Computed values

r²SCAN + harmonic transition-state theory predicts that an O monovacancy close to the am-SiO₂/beta-Ga₂O₃(2̄01) heterointerface (6.1 Å into the β-Ga2O3 from interface 1, total charge 0, reaction: the O vacancy + H2 → 2 H on its cations) (remark: one path at one site in one model; the H2 is bound to the site; only H's modes are counted, with one too many at the saddle; no tunnelling; not checked against measurements) has a reverse H/D kinetic isotope effect at 125 °C of 1.0 and a reverse H/D kinetic isotope effect at 400 °C of 0.9.
r²SCAN + harmonic transition-state theory gives a regular Si-Si bond near the interface of SiO2 on Si0.75Ge0.25(001) strained to Si (1.5 Å into the Si0.75Ge0.25 from interface 1, total charge 0, reaction: Si-Si + HF → Si-F + H-Si) (remark: one path at one site in one model; only H's modes are counted; no tunnelling; not checked against measurements) a reverse H/D kinetic isotope effect at 125 °C of 2.4 and a reverse H/D kinetic isotope effect at 400 °C of 1.8.